{"formula": "amorphous SiO2 containing one OH for every six silicon atoms (simulated as Si36O75H6)", "case": "reaction Si-O + HF → Si-F + H-O of one molecule with one Si-O bond, pristine network before the molecule arrives, at one representative 1.62 Å bond from the attacked Si in its SiO4 unit to the leaving O, which bridges 2 Si at 142°", "xc": "r²SCAN+rVV10", "remark": "the glass is a bond-switching model", "Bader charge on the attacked Si atom [e]": 3.25, "net Bader charge on the departing O [e]": -1.64}
{"formula": "C_Si near the 4H-SiC(1-100)/SiO2 interface", "case": "4H-SiC side of interface 1, depth 2.8 Å, site with 4 C neighbors", "xc": "DFT-r2SCAN", "remark": "one site in one model; one charge is only metastable; the same calculation in HSE06 missed its lab check", "0/-1 trap level above the valence band edge of 4H-SiC [eV]": 2.91}
{"formula": "amorphous Ga-Zn oxide (Ga:Zn = 1:5)", "case": "Zn atom (bonded to 4 O; 3.67 Å from the defect) at an O vacancy holding one H (charge +1; as H on metal; the missing O was bonded to 2 Ga and 1 Zn; nearest metals Ga at 1.7 Å, Zn at 1.8 Å, Ga at 3.0 Å, Zn at 3.5 Å and Zn at 3.5 Å)", "xc": "DFT-r2SCAN", "remark": "such values missed their lab check; a learned potential made the glass; includes a lasting rearrangement of the glass", "⁶⁷Zn NQCC (C_Q) [MHz]": 32.7, "EFG asymmetry parameter η": 0.14}
{"formula": "β-Si3N4", "sg": "P63/m, #176", "case": "Hf–C defect pair (Hf_Si–C_Si), charge state +1, C1 symmetry", "xc": "PBEsol at r²SCAN's lattice", "interatomic distance d_C–N from the defect C, averaged over 3 adjacent N atoms [angstrom]": 1.371}